DFT results

## MgZn2P2 in P-3m1
hybrid DFT (HSE06) results
theoretical E_g^dir: 2.16 eV